First-principles data

| Formula | Symmetry | System | Functional | Remark | Result |
|---|---|---|---|---|---|
| zinc tungsten oxide (Zn4WO7) | F-43m | - | DFT-PBEsol | doubtful: it includes the strain energy of another functional's geometry | ΔEf -1.6 eV per atom |
| zirconium tantalum titanium silicide (ZrTaTi2Si4) | Pmmm | - | DFT (LDA) | - | volume 15 Å3/atom |
| AuFeOS | R3m | under biaxial strain of +2.4% in the (0001) plane, other dimensions fixed | rev-vdW-DF2 | doubtful: the average over energy may be far from the value at the Fermi level itself, and can even change the other way | DOS near EF (about ±0.2 eV) 0.441 states/eV per atom; average Fermi velocity 2.765 10⁵ m/s; spin polarisation of the electronic states near the Fermi level -37.50 % |
| TiVO4 | Pmn21 | +0.5% biaxial strain in the (001) plane | MACE-MPA-0 (machine-learned potential) | - | volume 11 Å3/atom |